DFT results

Formula	Symmetry	Theory	Remark	Energy of formation [eV per atom]
AgRh3Ni3Pt2	Cm	HSE06	-	-0.1
Cu2Sb3	R-3c	LDA	doubtful: it includes the strain energy of another functional's geometry	0.2
Mg7InSn2	No. 139	PBEsol	-	-0.1
Hf2PdCu2	No. 127	vdW-DF3-opt2	doubtful: it includes the strain energy of another functional's geometry	-0.4